Task: estimate the r²SCAN result for the PtRhGe(110) surface [Pnma].
Answer: E_surf 1.65 J/m^2